[r2SCAN+rVV10//rev-vdW-DF2] dissociation of adsorbed CCHCHCHC into adsorbed CCHCHCC and H on the Al/Co-terminated CoAl(110) surface (remark: the same calculation in rev-vdW-DF2 missed its lab check; the energy of spin polarization is rev-vdW-DF2's; the slab's lower magnetic state isn't used): activation energy from the adsorbed reactant = 1.78 eV
[RPBE ΔSCF on r2SCAN+rVV10 geometries] (110) surface of molybdenum with a 2×1 superstructure of oxygen in threefold hollows at half-monolayer coverage, C atom (bonded to H and 2 N) of intact adsorbed imidazole, at a coverage of 0.89/nm² (remark: not checked against measurements; at best metastable, as a reacted form is lower): core-level C 1s binding-energy shift (relative to C bonded to H and 2 N in gaseous imidazole, after adding the adsorbate-free surface's work function) = -0.73 eV
[optB88-vdW//r2SCAN+rVV10] methylated amorphous SiO2 with 2.8 × 10¹⁴ Si-CH3/cm² and 1.4 × 10¹⁴ OH/cm² (SiOCH model), 1-octanethiol adsorbed, in-plane cell area 2.90 nm² (remark: not checked against measurements; one patch of a glass that a learned potential made; the slab may have a lower form): energy change on adsorption of the intact molecule (negative if bound) = -1.14 eV
[DFT (r2SCAN)] CuAl2 (space group I4/mcm), free-standing 0.83 nm diameter [001] nanowire, 18 atoms per repeat, as Al12Cu6, 300 K, current along the wire (remark: not checked against measurements): ballistic Landauer conductance at μ − EF = -0.2 eV = 3.68 G₀, ballistic Landauer conductance at μ − EF = -0.1 eV = 4.16 G₀, ballistic Landauer conductance at μ − EF = +0.1 eV = 2.06 G₀, ballistic Landauer conductance at μ − EF = +0.2 eV = 2.03 G₀
[PBE0-D3(BJ)//ωB97X-D3(BJ)] gas-phase silylation reaction Al(CH3)2Cl + SiH4 → Al(SiH3)(CH3)2 + HCl (remark: not checked against measurements; the saddle lies below the separated products): activation enthalpy at 298 K relative to the separated reactants on the singlet surface = 141.1 kJ mol⁻¹
[r2SCAN-D4//ωB97X-D3(BJ)] gaseous Co(OAc)2⁺, triplet, cation of: bis(acetato)cobalt: quintet-state electronic energy with respect to the triplet state = 0.63 eV
[r2SCAN+rVV10] a-HfO2 functionalized with OH at 6.7 groups/nm², surface Hf atom (bonded to 6 O, and to Cl of the adsorbate; 3.1 Å below the adsorbate-free surface's top heavy atom) beside the adsorbed product of the step O-H* + HfCl4 → O-HfCl3* + HCl, at a coverage of 0.84/nm² (remark: one small patch, and a learned potential made the glass; the product may have lower forms): shortest Hf–O bond = 2.04 Å, maximum Hf–O bond length = 2.23 Å, interatomic distance of the Hf-Cl bond (substrate to adsorbate) = 2.88 Å
[PBEsol on HSE06 geometries] Si (silicon), Al_Si-Co_i pair, charge 0, spin 1, about C3v symmetry, nucleus: Si with 4 Si at 2.34 to 2.39 Å and 1 Co at 2.47 Å, 2.47 Å from the atom with the most spin, mean of 3 alike (remark: the isotropic part lacks core polarization): isotropic part of the ²⁹Si hyperfine tensor = -1.87 MHz, axial component b of the ²⁹Si hyperfine tensor (A∥ = a + 2b) = 1.14 MHz
[DFT (r2SCAN)] ordered In0.125Al0.875N (space group Cm), point defect Hf_In, ordered phase of the alloy (remark: this charge state isn't settled): minimum Hf–N interatomic distance in charge state 0 = 2.02 Å, magnitude of the Hf displacement from its lattice site for defect charge 0 = 0.10 Å
[ωB97M-V//ωB97X-D3(BJ)] F⁺ elimination from PtF4⁺ in vacuum to yield PtF3 (remark: not checked against measurements): E_diss at 0 K = 7.51 eV
[LAK + Boltzmann transport with a constant mean free path] AgSnY (space group P63mc), r2SCAN lattice parameters and atomic positions (remark: not checked against measurements): transverse orbital magnetoresistance Δρ/ρ at Bλ = 100 T nm (averaged over three axes) = 1.2 %, transverse orbital magnetoresistance Δρ/ρ at Bλ = 1000 T nm (averaged over three axes) = 84 %, orbital Δρ/ρ (B ∥ I, three-axis average, Bℓ = 100 T nm) = 0.18 %, orbital Δρ/ρ (B ∥ I, three-axis average, Bℓ = 1000 T nm) = 6.3 %
[hybrid DFT (HSE06)] cassiterite (stannic oxide), point defect Fe_Sn, charge +1, spin 3/2, about D2h symmetry, nucleus: Sn with 6 O at 2.06 to 2.08 Å, 5.74 Å from the atom with the most spin, mean of 8 alike (remark: the ground state is unsure; the isotropic part lacks core polarization): smallest-magnitude ¹¹⁹Sn A-tensor principal component = -2.94 MHz, intermediate-magnitude principal value of the ¹¹⁹Sn hyperfine tensor = -3.13 MHz, principal ¹¹⁹Sn hyperfine coupling constant of largest magnitude = -3.38 MHz
[CCSD(T)//ωB97X-D3(BJ)] reaction IrCl3(NH2)(g) + e⁻ → IrCl3⁻(g) + NH2(g) (remark: not checked against measurements; a ground state's spin is unsure): minimum energy thermochemically required for the reaction at 0 K = -0.80 eV
[r2SCAN+rVV10 on rescaled PBEsol geometries] NiSi2 (nickel disilicide), (221) facet, fluorite structure, unreconstructed, terrace ending in a whole Si-Ni-Si layer, vicinal to (111), second lowest-energy edge termination in PBEsol at midway chemical potentials, whose least coordinated atom is Ni with 4 neighbours, with 1 fewer Si atom per period than the crystal and its terraces would have (remark: not checked against measurements): work function Φ = 4.78 eV
[ωB97M-V/SMD//B3LYP-D4] water-induced Si–H bond rupture in Si(GeH3)2F–H, a cluster model for SiGe, in aqueous solution, 3 additional explicit water molecules, pure water, associative mechanism (remark: this method missed its lab check; in ωB97M-V/SMD it lies below a neighboring minimum, so is no barrier from that side): free energy of TS1 with respect to the isolated reactants at 25 °C (Si–O formation with 2 H transfers) = 63.8 kJ mol⁻¹
[PBEsol on r2SCAN+rVV10 geometries] Si-for-Hf substitution at the (100)-plane 180° ferroelectric domain wall in o-phase (Pca2_1) Hf0.5Zr0.5O2, tetragonal distortion pattern retained, polar layers in registry, cations ordered in alternating (001) planes, q = 0, defect at fractional coordinates (0, 0, 0) of the nonpolar parent, 51 Å² of wall per defect, wall migration without O atoms leaving their cation tetrahedra (remark: not checked against measurements; depends on the cell's width): intrinsic domain-wall motion barrier (no defect) for the same wall area = 0.294 eV
[LAK on r2SCAN geometries] amorphous InGaZnO4 with a low mass density of 5.53 g cm⁻³, O atom (bonded to 1 In, 1 Ga and 2 Zn; 2.92 Å from the defect) at an O vacancy (charge 0; the missing O was bonded to 1 In and 2 Ga; nearest metals Ga at 1.6 Å, In at 1.7 Å, Ga at 2.5 Å, Zn at 3.0 Å and Ga at 3.5 Å) (remark: such values missed their lab check; a learned potential made the glass): C_Q(¹⁷O) = 2.43 MHz
[DFT (LDA)] Lu-doped layered hexagonal Al0.83Sc0.17N (8.33% of cation sites, layers held flat), zero pressure, one Al36Sc8Lu4N48 SQS (remark: not checked against measurements): lattice parameter a = 3.389 Å, c-axis length = 4.240 Å
[RPBE//rev-vdW-DF2] TiSi (titanium monosilicide) (space group Pnma), (011) facet, outer planes as cut: Ti2/Si2/Si2/Ti2 at depths of 0.0/0.8/1.4/2.2 Å, axes: 6.5 × 3.6 × 5.0 Å (remark: not checked against measurements): work function Φ = 3.40 eV
[r2SCAN+rVV10] (10-10)-cut slab of B4 (wurtzite, P63mc) ZnO with 6 cationic layers and vacuum on both sides, 2×1 cell, with 1 × (O replaced by 2 F) on each face per 34 Å² cell (remark: the same calculation in HSE06 missed its lab check; the k-mesh can miss a band edge): average bulk-referenced IP of the two surfaces = 7.06 eV
[B2GP-PLYP-D3(BJ)//ωB97X-D3(BJ)] gas-phase dissociative ionization e⁻ + RuMeF3 → RuMeF2 + F⁺ + 2 e⁻ (remark: not checked against measurements; a ground state's spin is unsure): minimum energy thermochemically required for the reaction at 0 K = 20.56 eV
[HSE06 on r2SCAN geometries] amorphous In-Zn oxide (In:Zn = 1:1), O atom (bonded to 4 Zn at 1.91 to 2.10 Å), defect-free, quenched sample 2 (remark: such values missed their lab check; a learned potential made the glass; the sign means little, as η is near 1): C_Q(¹⁷O) = 1.95 MHz
[r2SCAN+rVV10] polar orthorhombic (Pca21) Hf0.5Zr0.5O2 with Gd on 12.5% of the cation sites, Ce on 6.25% of the cation sites and compensating vacancies on 3.12% of the O sites, stress-free, one quasi-random Hf13Zr13Gd4Ce2O62 cell, single domain, axis 1 the long one and 3 along the polarization as counted from fluorite (remark: not checked against measurements; the polar phase is strongly distorted; a more distorted form of the stress-free polar phase is lower): e31 piezoelectric coefficient = 1.81 C/m², e32 piezoelectric coefficient = 0.14 C/m², e15 piezoelectric coefficient = 0.14 C/m², e24 piezoelectric coefficient = 1.05 C/m²
[DFT (r2SCAN)] C dangling bond (backed by three Si, a C adatom over a second-layer C) with added H near the interface of SiO2 on the polar faces of 4H-SiC (model 2), 0.4 Å deep in amorphous SiO2 measured from interface 1, SiO2 on the (0001) Si face of 4H-SiC (remark: one site in one model; a lower structure may be missing; the same calculation in HSE06 missed its lab check): reaction energy ΔE for passivation with H2 molecules as the atom reservoir (ΔE < 0 if exothermic, EF at midgap in 4H-SiC) = -1.53 eV
[PBEsol on r2SCAN+rVV10 geometries] Gd-for-Hf substitution at the (100)-plane 180° ferroelectric domain wall in o-phase (Pca2_1) Hf0.5Zr0.5O2, with the tetragonal pattern reversed and the polar layers in register, cations ordered in planes that alternate along c, charge -1, defect at (0, 0, 0) of the non-polar parent's cell, one defect per 51 Å² of wall (remark: not checked against measurements; uncorrected for its images' field, which can attract the wall): domain-wall binding energy of the defect (positive = bound) = 0.157 eV, defect energy offset between the two domains, magnitude = 0.004 eV
[DFT (PBEsol)] AlN (space group P63mc), ordered alloy with Be on 1 of 8 Al sites, wurtzite structure, neutral Al7BeN8 cell of symmetry P3m1, in tension along [0001], other stresses relaxed: true tensile stress σ at ε = 12.5% = 31.9 GPa
[r2SCAN-D4//PBE0-D3(BJ)] gas-phase reaction In(NEtMe) → InH + MeN=CHMe (remark: not checked against measurements; the saddle lies below the separated products): enthalpy of activation at 298 K (one step) = 107.2 kJ mol⁻¹
[ωB97X-D3(BJ)] transition state for the gas-phase silylation reaction RuCl2(CO)3 + Si2H6 → Ru(SiH3)Cl(CO)3 + SiH3Cl, singlet pathway: forming Si–Cl bond length = 2.25 Å, Mayer bond order of the incipient Si···Cl bond = 0.72
[optB88-vdW//rev-vdW-DF2] C2H6_ads → C2H5_ads + H_ads on silicon-terminated TiSi2(111) with the C54 structure (remark: not checked against measurements): surface reaction energy ΔE, each adsorbate in its own cell = 0.18 eV
[HSE06 (relaxed in HSE06)] interstitial chlorine in amorphous indium zinc oxide (In:Zn = 1:2), at a site where it rests at charge -1 as a chloride ion, with Cl bonded to In at 2.64 Å, Zn at 2.82 Å, In at 2.89 Å, Fermi level at the conduction band minimum, against ½Cl2 (remark: a learned potential made the glass; not checked against measurements; one site in one model): formation energy of the defect in the -1 charge state = -0.69 eV
[harmonic transition-state theory on optB88-vdW//rev-vdW-DF2] dissociation of adsorbed CH3CH2CH2CH into adsorbed CH3CH2CH2C and H on the Al/Ir-terminated IrAl(110) surface (remark: the same calculation in rev-vdW-DF2 missed its lab check on barriers): log10 of the forward rate coefficient in s⁻¹ at 200 °C = 7.9, log10 of the forward rate coefficient in s⁻¹ at 300 °C = 8.9, log10 of the forward rate coefficient in s⁻¹ at 400 °C = 9.6, log10 of the backward rate constant in site⁻¹ s⁻¹ at 300 °C and unit coverages = 3.2
[scalar-relativistic LDA] an isolated pair of neutral Ta and Tl atoms, lowest electronic state found, head-on collision, by centre-of-mass energy (remark: not checked against measurements): closest-approach distance at 300 eV = 1.019 Å, closest-approach distance at 1000 eV = 0.778 Å, closest-approach distance at 3000 eV = 0.588 Å